Crystal  Space group  System  Method  Result
Al2SbAs  P-4m2, #115  -  RPBE  formation energy referenced to the F-43m phases of AlSb and AlAs 34.04 meV per atom
ZrNb2  Fmmm  (010) surface, 14.8 Å film  PBE  electron work function 4.28 eV